{"compound": "double perovskite RuLuBa2O6", "method": "r²SCAN", "net magnetization [Bohr magnetons per atom]": 0.00}
{"compound": "ziesite (copper divanadate)", "method": "r²SCAN", "net magnetization [Bohr magnetons per atom]": 0.00}
{"compound": "monoclinic Ni2K2Se5", "space_group": "#15", "method": "r2SCAN+rVV10", "net magnetization [Bohr magnetons per atom]": 0.00}
{"compound": "monoclinic lithium iron(III) diphosphate", "space_group": "#4", "method": "r2SCAN+U", "net magnetization [Bohr magnetons per atom]": 0.00}
{"compound": "SrV4O10", "space_group": "Cm", "method": "r2SCAN+U", "net magnetization [Bohr magnetons per atom]": 0.13}
{"compound": "cotunnite-type europous chloride", "method": "r2SCAN+rVV10", "net magnetization [Bohr magnetons per atom]": 2.33}
{"compound": "rhombohedral FeMg2SbO6", "space_group": "#146", "method": "r2SCAN+U", "net magnetization [Bohr magnetons per atom]": 0.00}
{"compound": "Sr2Cu(SeO3)3", "space_group": "P-1", "method": "r²SCAN", "net magnetization [Bohr magnetons per atom]": 0.00}
{"compound": "BaNiP2O7", "space_group": "P-1", "method": "r2SCAN+U", "net magnetization [Bohr magnetons per atom]": 0.00}
{"compound": "rhombohedral Mn3PSe8", "space_group": "#166", "method": "r2SCAN+rVV10", "net magnetization [Bohr magnetons per atom]": 0.00}
{"compound": "Ca2CuO2Br2", "space_group": "I4/mmm", "method": "r2SCAN+rVV10", "net magnetization [Bohr magnetons per atom]": 0.00}
{"compound": "rhombohedral IrNiSr3O6", "space_group": "#167", "method": "r2SCAN+U", "net magnetization [Bohr magnetons per atom]": 0.09}
{"compound": "tetragonal GaMn2", "space_group": "#139", "method": "r²SCAN", "net magnetization [Bohr magnetons per atom]": 0.00, "measured": "GaMn2 (D022, I4/mmm): saturation moment per atom = 0.47 μB"}
{"compound": "NiAl2Cr3S8", "space_group": "R3m", "method": "r²SCAN", "net magnetization [Bohr magnetons per atom]": 0.00}
{"compound": "triclinic VMn2S4", "space_group": "#2", "method": "r²SCAN", "net magnetization [Bohr magnetons per atom]": 0.00}
{"compound": "pyrochlore V2Lu2O7", "method": "r2SCAN+U", "net magnetization [Bohr magnetons per atom]": 0.18, "measured": "saturation moment per atom = 0.169 μB (pyrochlore, 4.2 K)"}